First-principles data

## BaSnF6 [R-3]
PBE results
remark: doubtful
hole eff. mass (directional harmonic avg.): 6.782 m0

## rhombohedral K2TeCl3Br3 [R3m]
r²SCAN+rVV10 results
hole eff. mass (directional harmonic avg.): 1.488 m0